Simulation summary

r2SCAN predicts that Pr2CuScO6 (space group P21/c) (remark: 4f moments left out) has a largest atomic moment of 1.03 μB, a magnetisation of 0.00 T and a lead of parallel spins over the best other order of -16 meV per magnetic atom.
r2SCAN predicts that Cs2CaNiBr6 (space group P-6m2) has a largest atomic moment of 1.56 μB, a magnetisation of 0.00 T and a lead of parallel spins over the best other order of -3 meV per magnetic atom.
r2SCAN+rVV10 predicts that KMn$_{4}$AsSe$_{3}$ (space group #12) has a largest atomic moment of 4.06 μB, a magnetisation of 0.00 T and a lead of parallel spins over the best other order of -427 meV per magnetic atom.
r2SCAN+U gives Na$_{2}$MgMn$_{3}$Cl$_{11}$ (space group #8) (remark: the magnetic order is undecided) a largest atomic moment of 4.37 μB, a magnetisation of 0.40 T and a lead of parallel spins over the best other order of 0.0 meV per magnetic atom.
r2SCAN predicts that YFe$_{4}$As$_{2}$ (space group #58) has a largest atomic moment of 2.80 μB, a magnetisation of 1.15 T, a size of the spin polarisation at Fermi level of 51 % and a lead of parallel spins over the best other order of 59 meV per magnetic atom.
PBEsol predicts that UNiBi$_{2}$ (space group #129) has a largest atomic moment of 1.96 μB, a magnetisation of 0.00 T, a size of the spin polarisation at Fermi level of 0.0 % and a lead of parallel spins over the best other order of -43 meV per magnetic atom.
r2SCAN gives Mn$_{3}$Cu$_{3}$GeP$_{2}$ (space group #189) a largest atomic moment of 3.88 μB, a magnetisation of 0.00 T, a size of the spin polarisation at Fermi level of 0.0 % and a lead of parallel spins over the best other order of -179.5 meV per magnetic atom.
r2SCAN gives Ca2IrO4 (space group Pbam) a largest atomic moment of 0.46 μB, a magnetisation of 0.00 T, a size of the spin polarisation at Fermi level of 0.0 % and a lead of parallel spins over the best other order of -2 meV per magnetic atom.
r2SCAN gives LiMn$_{2}$S$_{4}$ (space group #227) (remark: the magnetic order is undecided) a largest atomic moment of 3.30 μB, a magnetisation of 0.00 T, a size of the spin polarisation at Fermi level of 0.0 % and a lead of parallel spins over the best other order of -1 meV per magnetic atom.
r2SCAN+U predicts that Cr$_{3}$F$_{7}$ (space group #12) has a largest atomic moment of 2.91 μB, a magnetisation of 0.00 T and a lead of parallel spins over the best other order of -66.4 meV per magnetic atom.
r2SCAN predicts that GdRu$_{2}$AlC (space group #63) has a largest atomic moment of 7.01 μB, a magnetisation of 0.00 T, a size of the spin polarisation at Fermi level of 0.0 % and a lead of parallel spins over the best other order of -2 meV per magnetic atom.
r2SCAN predicts that Sr3Ir2O9 (space group C2) has a largest atomic moment of 0.93 μB and a magnetisation of 0.00 T.